crystal & symmetry & system & functional & remark & resonance frequency for phonon scattering [THz] \\
\hline
4H-SiC & P6$_3$mc, no. 186 & tungsten on the silicon site, 4H polytype, quasi-cubic (k) Si site, charge +2 & PBEsol (partly with r2SCAN force constants) + T-matrix & not checked against measurements; the defect's scattering is probably a little low; a weak resonance can come from the cell's size; from a small supercell, whose images affect the defect strongly & 3.5 \\